ZrVC2 (P4/mmm), neutral C vacancy (next to 2 V and 4 Zr), under +1.5% of biaxial strain in the (001) plane, 32-atom cell, from the pure elements
functional: PBE
remark: doubtful: it includes the strain energy of another functional's geometry
formation energy: 0.34 eV

chalcopyrite CuInSe₂, neutral copper antisite on the indium site (Cu_In), pure-element reservoirs, 32-atom supercell
functional: AM05
formation energy: 1.54 eV

Hg₃Zn₂SeTe₄(010) (Cm), 6.7 Å thick
functional: PBE
avg. NN distance rNN: 2.645 angstrom
slab thickness between the outermost nuclei: 5.086 angstrom
shortest interatomic distance: 2.433 angstrom

ScZnAlO₄ (scandium zinc aluminum oxide) (R3m), neutral aluminum-site vacancy (V_Al), supercell of 28 atoms
functional: PBEsol
cell spin magnetic moment: 3 μ_B
largest local magnetic moment (spin contribution): 0.311 μ_B